Computed values

Formula, Symmetry, Case, Functional, Remark, Work function Φ [eV]
Cr4AuGeC2(11-20) surface, No. 187, 4.3 Å thick film, r2SCAN, doubtful, 4.4